Computed values

PBEsol on r2SCAN geometries predicts that vacancy-mediated Be diffusion in TaC [Fm-3m] (substituting for C, as a complex with a vacant C site) (remark: the same calculation in r2SCAN missed its lab check) has an activation energy of diffusion at a fixed vacancy concentration of 2.69 eV.
PBEsol on r2SCAN geometries predicts that Sc migration by the vacancy mechanism in NiAl [Pm-3m] (on Al's site, paired with a vacancy of Al) (remark: the same calculation in r2SCAN missed its lab check; an upper bound) has an activation energy of diffusion at a fixed vacancy concentration of 1.81 eV.
r2SCAN gives vacancy-mediated Li diffusion in ScAl [Pm-3m] (substituting for Al, as a complex with a vacant Al site) (remark: this method missed its lab check; the whole cell distorts, so it may depend on the cell's size; an upper bound) an activation energy of diffusion at a fixed vacancy concentration of 2.98 eV.
r2SCAN predicts that vacancy-mediated Hf diffusion in TiSi [Pnma] (on the Ti site, paired with a V_Ti, axes b < c < a) (remark: this method missed its lab check) has an activation energy of diffusion at a fixed vacancy concentration of 3.45 eV.